First-principles data

monoclinic HfO2 (space group P21/c), Ca on Hf's site next to a vacancy of O, charge +1, spin 1/2, on the O site with 3 Hf at a mean 2.08 Å, about C1 symmetry, nucleus: O with 3 Hf at 2.04 to 2.19 Å, 2.54 Å from the atom with the most spin by r2SCAN on HSE06 geometries (remark: this charge is never the stable one; in a test radical the isotropic part was over 25% off the all-electron value) => ¹⁷O Fermi contact term -22.8 MHz, axial component of the ¹⁷O hyperfine tensor, (A∥ − A_iso)/2 -18.9 MHz
monoclinic ZrO2 (space group P21/c), Os on Zr's site, charge +2, spin 1, about C1 symmetry, nucleus: O with 1 Os at 2.02 Å and 3 Zr at 2.24 to 2.39 Å, 2.02 Å from the atom with the most spin by DD-PBE0 on HSE06 geometries => ¹⁷O Fermi contact term -4.21 MHz, axial component of the ¹⁷O hyperfine tensor, (A∥ − A_iso)/2 -4.84 MHz, electric quadrupole interaction constant eQV_zz/h of O-17 -5.56 MHz, spin density integrated over the atom's Voronoi cell 0.090 electrons
α-alumina (space group R-3c), Mg-Hf pair (Mg_Al–Hf_Al), charge -1, spin 1/2, about C3 symmetry, nucleus: O with 4 Al at 1.86 to 1.98 Å, 3.37 Å from the atom with the most spin, mean of 3 alike by r2SCAN on HSE06 geometries (remark: in a test radical the isotropic part was over 25% off the all-electron value) => ¹⁷O Fermi contact term -22.3 MHz, axial component of the ¹⁷O hyperfine tensor, (A∥ − A_iso)/2 -1.82 MHz